First-principles data

Crystal; Case; Method; Remark; Quadrupole coupling C_Q of ⁷¹Ga [MHz]
low-density non-crystalline InGaZnO4 (mass density 5.53 g/cm³); "Ga atom (bonded to 4 O; 3.27 Å from the defect) at interstitial H (charge +1; as a hydroxyl; nearest metals Ga at 2.4 Å, In at 2.7 Å, Ga at 2.8 Å, Zn at 2.9 Å and Ga at 2.9 Å)"; HSE06 on r2SCAN geometries; "such values missed their lab check; a learned potential made the glass"; -11.7